Calculations on La3Ni5Zn4 (Cm) with r2SCAN yield a net magnetic moment μ of 0.0 μ_B/atom.

Calculations on tetragonal UBe4N4 (I4/m) with r2SCAN yield a net magnetic moment μ of 0.0 μ_B/atom.

With r²SCAN+D4, we obtain for triclinic Hg6O3Br (P-1) a net magnetic moment μ of 0.0 μ_B/atom.

With r²SCAN+U, we obtain for Al5CrO6(OH)6 (P21/m) (remark: the magnetic order is undecided) a net magnetic moment μ of 0.0 μ_B/atom.

With r2SCAN, we obtain for rhombohedral Zn9Lu2La (R-3m) a net magnetic moment μ of 0.0 μ_B/atom.

With r2SCAN, we obtain for hexagonal PtOs3 (P63/mmc) a net magnetic moment μ of 0.0 μ_B/atom.

Calculations on monoclinic InNa2SbS4 (C2) with r2SCAN yield a net magnetic moment μ of 0.0 μ_B/atom.

Calculations on orthorhombic SnRhNaO4 (Imma) with r2SCAN yield a net magnetic moment μ of 0.0 μ_B/atom.